Compound, Space group, Case, Method, Remark, Result, expt.
Sc2ZnAl, Pmma, -, SevenNet-0 (machine-learned potential), without LO-TO splitting, highest-frequency Γ mode without LO–TO splitting 238 1/cm, -
CaMgAsN3, P21, -, r²SCAN, -, mean electronic dielectric constant ε∞ 4.564; directionally averaged long-wavelength refractive index 2.136, -
Y4Te3Se5, Fmm2, -, LDA, -, E_form -1.49 eV atom⁻¹, -
Ti3VCN, Imm2, -, MS-PBEl, -, E_form -0.89 eV atom⁻¹, -
SnPbS2, Pm, -, r2SCAN+rVV10, -, D_calc 6.485 g/cm³; mean nearest-neighbor separation 2.642 Å; cell length a 4.226 Å; lattice parameter b 4.093 Å; c lattice constant 6.017 Å; interaxial angle β in the conventional cell 106.4 deg, "SnPbS2 (teallite, GeS type, Pnma): density = 6.501 g/cm³ (298 K, X-ray diffraction)"
orthorhombic In₃Ga₃PAs₅, Pmm2, -, PBEsol, -, elastic-constant Debye temperature TD 285.9 K, -
MgZn3Se4, P-43m, -, HSE06, -, E_form -1.00 eV atom⁻¹, -
tetragonal yttrium scandium indium nitride YScIn₂N₄, P4mm, uniaxial strain ε = -2% along [001], PET-OMAD-S (machine-learned potential), -, strain energy 3.945 meV/atom; stress along the uniaxial loading direction (positive for tension) -5.073 GPa, -
cubic Mn-Co-Al compound Mn₂CoAl, F4̄3m, -, HSE06, -, calculated bandgap 0.00 eV, -
monoclinic CaV₂O₆ (calcium metavanadate), C2/m, -, r²SCAN, -, calculated bandgap 3.20 eV, -
B2NP, I-42d, "+2% uniaxial strain along [100], other dimensions held", HSE06, -, calculated minimum direct band gap 3.191 eV, -
rhombohedral BePb₃S₂Te₂, R3m, -, r²SCAN, without LO-TO splitting, highest-frequency Γ mode without LO–TO splitting 442 1/cm, -